Computed values

| formula | case | functional | remark | result |
|---|---|---|---|---|
| gaseous WFCl5 | name: pentachlorofluorotungsten | ωB97M-V without VV10//ωB97X-D3(BJ) | - | μ 0.74 D |
| gaseous PtH(CH3O)Cl2(CO) | - | ωB97X-D3(BJ) | - | dipole moment μ 2.37 D |
| gaseous [Mg(CF3)2]2 | - | PBE0-D3(BJ) | a species has a lower, rearranged form | electric dipole moment 0.08 D; HOMO energy level -8.08 eV; calculated energy difference between the LUMO and the HOMO 6.55 eV; ZPE 136.7 kJ mol⁻¹; standard-state entropy at 298 K 638 J/(mol K); strongest infrared absorption peak, harmonic wavenumber 1020 cm-1 |
| free pair of neutral nitrogen and arsenic atoms | lowest electronic state found, positive when As carries the partial positive charge | scalar-relativistic r2SCAN | - | permanent dipole moment (PDM) at R = 0.125 Å 1.72 D; permanent dipole moment (PDM) at R = 0.15 Å -4.62 D; permanent dipole moment (PDM) at R = 0.2 Å -3.64 D; permanent dipole moment (PDM) at R = 0.25 Å -2.67 D; permanent dipole moment (PDM) at R = 0.3 Å -2.17 D; permanent dipole moment (PDM) at R = 0.35 Å 2.82 D |
| gaseous MoOCl2 | - | PBE0-D3(BJ) | - | dipole moment μ 0.13 D; HOMO energy level -7.51 eV; calculated ε_LUMO − ε_HOMO 4.01 eV; zero-point energy 13.8 kJ mol⁻¹; Sm° (T = 298 K) 337 J/(mol K) |
| gaseous GeCl2I | name: dichloroiodogermyl radical | ωB97M-V without VV10//ωB97X-D3(BJ) | - | μ 1.28 D |
| free pair of neutral nitrogen and vanadium atoms | lowest electronic state found, positive when V carries the partial positive charge | scalar-relativistic r2SCAN | - | permanent dipole moment (PDM) at R = 1.4 Å 2.31 D |
| gaseous Co(CO)(NO)(CNMe) | name: carbonyl(methyl isocyanide)(nitrosyl)cobalt | ωB97M-V without VV10//ωB97X-D3(BJ) | spin-contaminated | μ 7.34 D |
| gaseous SbH2(SMe) | - | PBE0-D3(BJ) | - | electric dipole moment 1.35 D; HOMO energy level -6.81 eV; calculated energy difference between the LUMO and the HOMO 5.71 eV; ZPE 138.0 kJ mol⁻¹; standard-state entropy at 298 K 325 J/(mol K); strongest infrared absorption peak, harmonic wavenumber 1928 cm-1 |
| gaseous TeH(NHtBu) | - | PBE0-D3(BJ) | - | electric dipole moment 1.36 D; HOMO energy level -6.20 eV; calculated energy difference between the LUMO and the HOMO 5.33 eV; ZPE 380.1 kJ mol⁻¹; standard-state entropy at 298 K 386 J/(mol K); strongest infrared absorption peak, harmonic wavenumber 2060 cm-1 |
| an isolated pair of neutral Sc and Bi atoms | lowest electronic state found, positive if the Bi end is positive | scalar-relativistic r2SCAN | - | permanent dipole moment (PDM) at R = 1.3 Å -2.15 D; permanent dipole moment (PDM) at R = 1.4 Å -2.33 D; permanent dipole moment (PDM) at R = 1.5 Å -2.17 D; permanent dipole moment (PDM) at R = 1.6 Å -1.88 D; permanent dipole moment (PDM) at R = 1.8 Å -2.18 D; permanent dipole moment (PDM) at R = 2 Å -3.65 D |
| gaseous Ge(NEtMe)4 | - | PBE0-D3(BJ) | - | electric dipole moment 0.00 D; HOMO energy level -5.84 eV; calculated energy difference between the LUMO and the HOMO 5.61 eV; ZPE 1164.8 kJ mol⁻¹; standard-state entropy at 298 K 669 J/(mol K); strongest infrared absorption peak, harmonic wavenumber 2974 cm-1 |